Within PET-MAD-S 1.6 (machine-learned potential), a sheet of BiSb3S6 (+2% uniaxial strain in its plane, at right angles to a shortest lattice vector) is found to have an energy relative to the unstrained cell of 0.553 meV/atom and a uniaxial stress, positive in tension of 0.206 N/m.

trigonal GaAl2As3 (space group No. 156) (under biaxial strain of +2.4% in the (0001) plane) was studied in GFN1-xTB (tight binding), where its energy relative to the unstrained cell equals 9.398 meV/atom and its mean in-plane stress, positive in tension equals 2.677 GPa.

Within PBEsol, orthorhombic Au2AgSn (space group No. 38) (+3% [001] uniaxial strain) (remark: doubtful) is found to have an energy relative to the unstrained cell of 1.017 meV/atom.

monoclinic scandium(III) telluride (space group No. 15) (under biaxial strain of +3% in the (001) plane) was studied in PBEsol, where its energy relative to the unstrained cell equals 10.27 meV/atom and its mean in-plane stress, positive in tension equals 2.256 GPa.

t-tellurium (+1.6% [11-20] uniaxial strain) was studied in PET-OMat-S (machine-learned potential) (remark: doubtful: it relaxed to a cell whose proportions differ from the given one's by over 8%), where its energy relative to the unstrained cell equals 0.305 meV/atom and its uniaxial stress, positive in tension equals 0.158 GPa.

Zn4S3Te (space group Cm) (-2% biaxial strain in the (001) plane) was studied in PBEsol, where its energy relative to the unstrained cell equals 6.443 meV/atom and its mean in-plane stress, positive in tension equals -2.338 GPa.

tetragonal barium titanate ((100) plane strained biaxially by +1.5%, remaining dimensions unchanged) was studied in PBE, where its energy relative to the unstrained cell equals 4.665 meV/atom and its mean in-plane stress, positive in tension equals 3.565 GPa.

cubic Si4Ge3C (space group No. 215) ((001) plane strained biaxially by +3%, remaining dimensions unchanged) was studied in PET-MAD-S 1.6 (machine-learned potential), where its energy relative to the unstrained cell equals 22.30 meV/atom and its mean in-plane stress, positive in tension equals 6.209 GPa.

Within PET-OMat-S (machine-learned potential), orthorhombic Mn5FeSn2 (space group No. 38) (under biaxial strain of +2.4% in the (010) plane) is found to have an energy relative to the unstrained cell of 10.75 meV/atom and a mean in-plane stress, positive in tension of 4.883 GPa.

Within PET-OMat-S (machine-learned potential), trigonal ordered Hf0.5Ti0.5TaNbC3 (space group No. 156) (-1.2% [0001] uniaxial strain) is found to have an energy relative to the unstrained cell of 2.000 meV/atom and a uniaxial stress, positive in tension of -4.663 GPa.

Cd2OS (space group P3m1) (+2.4% biaxial strain in the (0001) plane) was studied in PBEsol, where its energy relative to the unstrained cell equals 6.672 meV/atom and its mean in-plane stress, positive in tension equals 2.221 GPa.

Within Tersoff (force field), SiGe7 (space group P-43m) (+2% biaxial strain in the (110) plane) is found to have an energy relative to the unstrained cell of 9.591 meV/atom and a mean in-plane stress, positive in tension of 3.331 GPa.

Within SevenNet-0+D3(BJ) (machine-learned potential), In2PAs (space group Pmn21) (+1% uniaxial strain along [100]) is found to have an energy relative to the unstrained cell of 0.522 meV/atom and a uniaxial stress, positive in tension of 0.644 GPa.

ABW-type CsAlSiO4 (+3.6% [010]/[001] shear strain) was studied in PBEsol, where its energy relative to the unstrained cell equals 2.944 meV/atom and its shear stress equals 1.607 GPa.

A sheet of SnCdSSe (ε_biax = +1.6% in plane) was studied in PET-OMat-S (machine-learned potential), where its energy relative to the unstrained cell equals 1.698 meV/atom and its mean in-plane stress, positive in tension equals 0.337 N/m.

Within GFN1-xTB (tight binding), monoclinic Ga3PAs2 (space group No. 8) (+2.4% uniaxial deformation along [001], cell otherwise fixed) is found to have an energy relative to the unstrained cell of 4.107 meV/atom and a uniaxial stress, positive in tension of 2.304 GPa.

hexagonal ordered W0.5Mo0.5S2 (space group No. 187) ((0001) plane strained biaxially by +4.5%, remaining dimensions unchanged) was studied in PBE+D3(BJ), where its energy relative to the unstrained cell equals 58.53 meV/atom and its mean in-plane stress, positive in tension equals 11.19 GPa.

tetragonal Ba2TiSnO6 (space group No. 99) (+3% [110] uniaxial strain) was studied in rigid-ion Morse (force field) (remark: doubtful), where its energy relative to the unstrained cell equals 5.737 meV/atom and its uniaxial stress, positive in tension equals 4.414 GPa.

rhombohedral Pt3NiAl4 (space group No. 146) (under biaxial strain of +1% in the (0001) plane) was studied in EAM (force field), where its energy relative to the unstrained cell equals 1.028 meV/atom and its mean in-plane stress, positive in tension equals 1.181 GPa.

rhombohedral Hf4CN3 (space group No. 166) (+1% [0001] uniaxial strain) was studied in PET-OMat-S (machine-learned potential), where its energy relative to the unstrained cell equals 1.243 meV/atom and its uniaxial stress, positive in tension equals 3.311 GPa.

monoclinic Zr2SnPtS8 (space group No. 12) ((100) plane strained biaxially by +2.4%, remaining dimensions unchanged) was studied in PBE, where its energy relative to the unstrained cell equals 7.607 meV/atom and its mean in-plane stress, positive in tension equals 2.084 GPa.

Ti2IrNiSi2 (space group P21/m) (-1.5% uniaxial strain along [001]) was studied in PET-OMat-S (machine-learned potential), where its energy relative to the unstrained cell equals 2.233 meV/atom and its uniaxial stress, positive in tension equals -3.372 GPa.

Within MACE-MPA-0 (machine-learned potential), Ti2CoNi3Si6 (space group Amm2) (+2% uniaxial strain along [001]) (remark: doubtful: it relaxed to a cell whose proportions differ from the given one's by over 8%) is found to have an energy relative to the unstrained cell of 2.147 meV/atom and a uniaxial stress, positive in tension of 2.565 GPa.

orthorhombic ordered Ba0.5Sr0.5TiO3 (space group No. 25) (+2.25% [100] uniaxial strain) was studied in CHGNet 0.3.0 (machine-learned potential), where its energy relative to the unstrained cell equals 3.549 meV/atom and its uniaxial stress, positive in tension equals 3.815 GPa.

TlTi5S8 (space group C2/m) (-2.4% biaxial strain in the (001) plane) was studied in PET-OMAD-S (machine-learned potential), where its energy relative to the unstrained cell equals 7.057 meV/atom and its mean in-plane stress, positive in tension equals -2.841 GPa.

Within PBE, half-Heusler LiMgAs (+1.5% uniaxial deformation along [001], cell otherwise fixed) is found to have an energy relative to the unstrained cell of 1.206 meV/atom and a uniaxial stress, positive in tension of 1.369 GPa.

orthorhombic WMoIrAg (space group No. 25) (+1.6% [100] uniaxial strain) was studied in PET-OMat-S (machine-learned potential), where its energy relative to the unstrained cell equals 4.217 meV/atom and its uniaxial stress, positive in tension equals 4.965 GPa.

ScB2N3 (space group Cm) (+0.5% biaxial strain in the (001) plane) was studied in SevenNet-0 (machine-learned potential), where its energy relative to the unstrained cell equals 0.440 meV/atom and its mean in-plane stress, positive in tension equals 1.638 GPa.

trigonal ordered WS0.75Se1.25 (space group No. 156) ((0001) plane strained biaxially by +2%, remaining dimensions unchanged) was studied in PBE+D3(BJ), where its energy relative to the unstrained cell equals 11.47 meV/atom and its mean in-plane stress, positive in tension equals 4.871 GPa.

trigonal GaAl2PAs2 (space group No. 156) (-1% [0001] uniaxial strain) was studied in PBEsol, where its energy relative to the unstrained cell equals 0.947 meV/atom and its uniaxial stress, positive in tension equals -1.333 GPa.

Within PBE, a sheet of WSSe (ε_biax = -2.4% in plane) is found to have an energy relative to the unstrained cell of 18.80 meV/atom and a mean in-plane stress, positive in tension of -4.322 N/m.

Within LDA, zincblende gallium antimonide (-0.75% [110] uniaxial strain) is found to have an energy relative to the unstrained cell of 0.447 meV/atom and a uniaxial stress, positive in tension of -0.701 GPa.